transition-state theory on rev-vdW-DF2//r²SCAN+rVV10 (no better than guessing on published processes) predicts that the initial uptake of bis(ethylcyclopentadienyl)ruthenium after the inhibitor acetic acid (100 Pa; a layer with a one-molecule gap in each cell wherever it stays) on clean Ru(0001) compared with amorphous SiO₂ with an OH density of 4.1 nm⁻² (precursor at 10 Pa) (remark: this method missed its lab check on sticking probabilities; first steps on ideal surfaces, not a film's selectivity; one patch of a glass that a learned potential made; the slab has a lower form; this approach missed its lab check on selectivity; uptake on Ru(0001) is rough) has a decadic logarithm of the uptake rate ratio r(Ru(0001))/r(SiO₂) at 150 °C of 11.6.